DFT results

one N atom replacing one O atom in a-InGaZnO₄ cooled at a rate of 3 K ps⁻¹ (on O site, pre-defect bond distances 1.97 Å to Zn and 2.10/2.27/2.45 Å to In, EC − EF = 0, w.r.t. ½N₂ and ½O₂) was studied in DD-PBE0 (remark: a learned potential made the glass; not checked against measurements, and a related check on crystals missed; a single hole may be bound too weakly; one site in one model), where its defect formation energy, q = 0 equals 4.62 eV.